First-principles data

cubic yttria, oxygen-site nitrogen next to oxygen-site nitrogen, charge +2, spin 1, about C2 symmetry, nucleus: Y with 4 O at 2.18 to 2.21 Å and 2 N at 2.36 Å, 2.36 Å from the atom with the most spin
functional: HSE06 hybrid DFT
remark: the isotropic part lacks core polarization
⁸⁹Y Fermi contact coupling a_iso: 8.45 MHz
⁸⁹Y uniaxial hyperfine constant (A∥ − a_iso)/2: -3.28 MHz